Computed values

According to PBE+D3(BJ), the (001) surface of LaLuO3 (Pnma) (8.7 Å film) (remark: doubtful: it includes the strain energy of another functional's geometry) has a surface energy σ of 1.5 J m-2.
According to PBE, a (10-10) slab of Zn3SSe2 (No. 186) (3.4 Å film) has a surface energy σ of 0.2 J m-2.
At the MACE-MPA-0 (machine-learned potential) level, a (100) slab of PtPdSi (No. 119) (6.0 Å film) (remark: doubtful) shows a surface energy σ of 1.3 J m-2.
At the PBEsol level, a (100) slab of Cu2As (No. 129) (5.6 Å film) shows a surface energy σ of 1.0 J m-2.
At the r2SCAN level, a (100) slab of AgCuIn4 (No. 97) (13.5 Å film) shows a surface energy σ of 0.6 J m-2.
At the PBEsol level, a (11-20) slab of wurtzite cadmium monosulfide (12.6 Å film) (remark: doubtful: it includes the strain energy of another functional's geometry) shows a surface energy σ of 0.4 J m-2.
According to PBE, a (100) slab of PdSeS (No. 29) (8.5 Å film) (remark: doubtful: it includes the strain energy of another functional's geometry) has a surface energy σ of 0.6 J m-2.
At the PBE level, a (100) slab of BiCuSeO (No. 129) (7.9 Å film) shows a surface energy σ of 0.4 J m-2.